{"compound": "bare Cu(111) versus amorphous HfO2 with 6.7 OH per nm²", "system": "initial uptake of MoO2Cl2 after the inhibitor (dimethylamino)trimethylsilane (100 Pa; a layer with a one-molecule gap in each cell wherever it stays), precursor at 10 Pa", "method": "transition-state theory on r2SCAN+rVV10 (no better than guessing on published processes)", "remark": "this method missed its lab check on sticking probabilities; first steps on ideal surfaces, not a film's selectivity; one patch of a glass that a learned potential made; this approach missed its lab check on selectivity", "log10 of the uptake rate on Cu(111) over that on HfO2 (250 °C)": -0.1}